Computed values

## CdMg6O7 in R-3m, no. 166
derived from a search for surface states (r2SCAN) results
semilocal E_g(surface)/E_g(bulk): 87 %

## CaC2-II in C2/c, no. 15
derived from a search for surface states (r2SCAN) results
semilocal E_g(surface)/E_g(bulk): 88 %

## GaAlAs2 in Pna21
derived from a search for surface states (r2SCAN) results
remark: may differ on a face or cut of like energy
semilocal E_g(surface)/E_g(bulk): 89 %

## GaInZnP4H4 in I-4, no. 82
derived from a search for surface states (r2SCAN) results
semilocal E_g(surface)/E_g(bulk): 96 %

## Si2O3Cl2 in R-3, no. 148
derived from a search for surface states (r2SCAN+rVV10) results
semilocal E_g(surface)/E_g(bulk): 100 %

## AgLaO2 in R-3m, no. 166
derived from a search for surface states (r2SCAN) results
semilocal E_g(surface)/E_g(bulk): 89 %

## ordered Cd0.125Zn0.875Se in F-43m, no. 216
derived from a search for surface states (r2SCAN) results
semilocal E_g(surface)/E_g(bulk): 100 %

## ordered ZnSn0.5Si0.5N2 in Pmn21, no. 31
derived from a search for surface states (r2SCAN) results
semilocal E_g(surface)/E_g(bulk): 92 %